Q: What does HSE06 ΔSCF on r²SCAN+rVV10 geometries give for a C atom (in C4H12NSi; bonded to 2 H, N and C; one of 2 alike) of the adsorbed product of the step O-H* + SiH2(NEt2)2 → O-SiH2(NEt2)* + HNEt2 on OH-terminated amorphous SiO<sub>2</sub> (4.1 OH nm⁻²) (coverage 0.69 per nm²) (remark: its lab check passed, but had no case like this; one small patch, and a learned potential made the glass; the surface is metastable, as it has a lower form; the product may have lower forms)?
A: The C 1s binding energy (referenced to the vacuum level of the adsorbate-free surface, calibrated to one measured line) is 291.18 eV.

Q: What does PBEsol ΔSCF on r²SCAN+rVV10 geometries give for a C atom (in C2H3O2; bonded to 2 O and C) of reacted acetic acid (split into C2H3O2 (on Hf) and H (on O)) on hydroxylated monoclinic HfO2(-111), with 2.3 terminal OH and 2.3 bridging OH per nm² (coverage 0.76 per nm²) (remark: its lab check passed, but had no case like this; other products may be lower; less sure, as electrons probably drifted into a level that the hole pulls down)?
A: The C 1s binding energy (referenced to the vacuum level of the adsorbate-free surface, calibrated to one measured line) is 293.76 eV.

Q: What does PBEsol ΔSCF on r²SCAN+rVV10 geometries give for a C atom (bonded to H, 2 C and Ru; one of 4 alike) of intact adsorbed tricarbonyl(1,3-cyclohexadiene)ruthenium on Ru(0001)-p(2×2)-O (θ = 1/4, hcp sites) (coverage 0.99 per nm²) (remark: its lab check passed, but had no case like this)?
A: The C 1s core-level binding energy (CLBE, Fermi-level reference, aligned to one measured peak) is 284.10 eV.

Q: What does PBEsol ΔSCF on r²SCAN+rVV10 geometries give for a C atom (in C6H18N3Ti; bonded to 3 H and N; one of 6 alike) of the adsorbed product of the step Si-H* + Ti(NMe2)4 → Si-Ti(NMe2)3* + HNMe2 on Si(100)-(2×1):H with H–Si–Si–H dimers (coverage 0.85 per nm²) (remark: its lab check passed, but had no case like this; the product may have lower forms)?
A: The C 1s binding energy (referenced to the vacuum level of the adsorbate-free surface, calibrated to one measured line) is 290.89 eV.

Q: What does RPBE ΔSCF on r²SCAN+rVV10 geometries give for a C atom (in C4H4; bonded to H and C, and to 2 W of the surface) of reacted thiophene (split into C4H4 (on W) and S (on W)) on bare W(110) (coverage 0.88 per nm²) (remark: its lab check passed, but had no case like this; other products may be lower)?
A: The C 1s core-level binding energy (CLBE, Fermi-level reference, aligned to one measured peak) is 282.93 eV.

Task: estimate the r²SCAN ΔSCF on r²SCAN+rVV10 geometries result for a C atom (bonded to 3 H and C; one of 2 alike) of intact adsorbed HNEt2 on pristine CoSi<sub>2</sub>(111) terminated by a complete Si–Co–Si triple layer (coverage 0.91 per nm²) (remark: its lab check passed, but had no case like this; the hole is probably overscreened in this small cell).
Answer: C 1s core-level binding energy (CLBE, Fermi-level reference, aligned to one measured peak) 285.30 eV

Task: estimate the RPBE ΔSCF on r²SCAN+rVV10 geometries result for a C atom (in C6H13S; bonded to 2 H, C and S) of reacted HexSH (split into C6H13S (on Mo) and H (on Mo)) on half-monolayer (2×1) phase of O in triply coordinated sites on Mo(110) (coverage 0.89 per nm²) (remark: its lab check passed, but had no case like this; other products may be lower).
Answer: C 1s core-level binding energy (CLBE, Fermi-level reference, aligned to one measured peak) 284.57 eV

Task: estimate the r²SCAN ΔSCF on r²SCAN+rVV10 geometries result for a C atom (bonded to 3 H and Al, and to Ni of the surface) of intact adsorbed AlMe2Cl on bare NiSi(010), in the setting Pnma, whose b is the shortest axis (coverage 0.89 per nm²) (remark: its lab check passed, but had no case like this; the thin slab distorts; the surface is metastable, as it has a lower form; at best metastable, as a reacted form is lower).
Answer: C 1s core-level binding energy (CLBE, Fermi-level reference, aligned to one measured peak) 283.58 eV

Q: What does PBEsol ΔSCF on r²SCAN+rVV10 geometries give for a C atom (bonded to 3 H and C; C-C 1.53 Å) of intact adsorbed AlEt3 on clean Ir(111) surface (coverage 0.98 per nm²) (remark: its lab check passed, but had no case like this; partly dissociated, with a bond stretched by over 18%)?
A: The C 1s core-level binding energy (CLBE, Fermi-level reference, aligned to one measured peak) is 284.06 eV.

Task: estimate the RPBE ΔSCF on r²SCAN+rVV10 geometries result for a C atom (bonded to 3 H and O) of intact adsorbed MeOH on clean Rh(111) surface (coverage 1.01 per nm²).
Answer: C 1s core-level binding energy (CLBE, Fermi-level reference, aligned to one measured peak) 286.09 eV

Task: estimate the PBEsol ΔSCF on r²SCAN+rVV10 geometries result for a C atom (in CH3; bonded to 3 H, and to Al of the surface; one of 2 alike) of reacted GaMe3 (split into CH3Ga (on O) and 2 × CH3 (on Al)) on bare α-Al2O3(0001) (coverage 0.73 per nm²) (remark: its lab check passed, but had no case like this; other products may be lower).
Answer: C 1s binding energy (referenced to the vacuum level of the adsorbate-free surface, calibrated to one measured line) 287.97 eV

Task: estimate the PBEsol ΔSCF on r²SCAN+rVV10 geometries result for a C atom (bonded to 2 H, C and Ga; one of 3 alike) of intact adsorbed GaEt3 on fully oxygen-covered TiN(111), with the O adatoms extending the N sublattice and a third of them carrying H (coverage 1.08 per nm²) (remark: its lab check passed, but had no case like this; an idealized termination; the hole is probably overscreened in this small cell).
Answer: C 1s core-level binding energy (CLBE, Fermi-level reference, aligned to one measured peak) 284.18 eV

Task: estimate the HSE06 ΔSCF on r²SCAN+rVV10 geometries result for a C atom (bonded to 3 H and C) of intact adsorbed acetic acid on β-Si<sub>3</sub>N<sub>4</sub> (0001) surface without adsorbates (coverage 0.67 per nm²) (remark: its lab check passed, but had no case like this; the surface is metastable, as it has a lower form; at best metastable, as a reacted form is lower).
Answer: C 1s binding energy (referenced to the vacuum level of the adsorbate-free surface, calibrated to one measured line) 290.43 eV

Q: What does r²SCAN ΔSCF on r²SCAN+rVV10 geometries give for a C atom (bonded to 2 H, O and C) of intact adsorbed EtOH on clean Cu(111) surface (coverage 1.14 per nm²) (remark: the hole is probably overscreened in this small cell)?
A: The C 1s core-level binding energy (CLBE, Fermi-level reference, aligned to one measured peak) is 286.63 eV.